CoNiPd2Ge2Si2 (Pm) / RPBE (remark: doubtful: it includes the strain energy of another functional's geometry) / E$_{form}$: -0.34 eV per atom
rhombohedral ordered ZnGa$_{1.5}$Al$_{0.5}$O$_{4}$ (R-3m) / PBEsol / lattice parameter a: 5.877 Å / unit-cell parameter c: 14.28 Å
calcite-type indium orthoborate, neutral indium monovacancy, cell size N$_{atoms}$ = 40 / PBE0 / calculated maximum bandgap in the neighbourhood of the Fermi energy: 3.629 eV / calculated energy separation between the highest filled and lowest empty states: 0.000 eV / net μ$_{spin}$ per cell: 3 Bohr magnetons / maximum site-projected spin moment: 0.246 Bohr magnetons; vs measured: undoped InBO3 (calcite type, R-3c): band gap 5.3 eV (powder)
Cs2FI (P4/mbm), S substituting for I, 1 in 8 / PBEsol / net μ$_{spin}$ per cell: 1 Bohr magnetons / maximum site-projected spin moment: 0.767 Bohr magnetons